Simulation summary

Within r2SCAN+rVV10, the band of the C-H stretch of CH2 bonded to two Mo and O (the higher in wavenumber of 2 such; one mode per cell) at the reacting site after the step OMe* → H2C=O* + H* (earlier: OMe is adsorbed alone) on uncovered (110) face of molybdenum (cell area 1.1 nm²) (remark: the product may have lower forms) is found to have a mean internuclear distance r of the bonds taking part in the stretch of 1.097 Å and an axial component of the bond's Cartesian interatomic force constant of 29.3 eV/Å².

Within PBEsol, the band of the Si-O stretch of O bonded to Al and Si (mixed with the Al-O stretch of O bonded to Al and Si; one mode per cell) at the reacting site before the step Al-O-H* + HfCl4 → Al-O-HfCl3* + HCl (earlier: AlMe3 monomer binds at O-H and loses Me as CH4, then H2O replaces the grafted group's Me with OH, releasing CH4 (twice)) on OH-terminated α-cristobalite SiO2(101) with 4.9 single Si-OH groups per nm² (cell area 1.6 nm²) is found to have a mean internuclear distance r of the bonds taking part in the stretch of 1.596 Å.